We ran DFT-PBEsol on a slab model of the (100) surface of Fe7Ni3 (t_film ≈ 13 Å, surface ∥ parent {110}_cubic, outermost Fe → Ru) and found that its DOS within ~0.2 eV of EF is 1.394 states/eV per atom, its near-EF spin polarization is -2.38 % and its max. atomic spin moment ms is 2.370 μB.
We ran DFT-r2SCAN on tetragonal LaCu2InGe(100) (space group No. 129) (4.3 Å thick) and found that its DOS within ~0.2 eV of EF is 0.764 states/eV per atom.